First-principles data

* MgCp2 adsorbed on bare Pt(111), 0.94 intact molecules per nm²: r²SCAN+rVV10 (remark: partly dissociated, with a bond stretched by over 18%) adsorbate charge state from Bader charge analysis (net charge, electron gain negative) 1.04 e, work function shift upon adsorption -1.74 eV